DFT results

HfSeTe, Br on the Te site in a sheet, 1 in 12 by PBEsol => lattice parameter along the a axis 3.783 Å, vertical height h between the lowest and highest atoms 3.403 Å, mean dopant–neighbour distance over the 3 closest atoms 2.786 Å, relative change in area per atom -0.659 %
Ge3Si [C2/m], Bi substituting for Ge (site 3 of 3), 16.7% Bi by PBEsol => lattice parameter along the a axis 13.77 Å, length of lattice vector b 4.050 Å, c lattice constant 7.106 Å, mean dopant–neighbour distance over the 4 closest atoms 2.736 Å, volume change per atom 9.959 %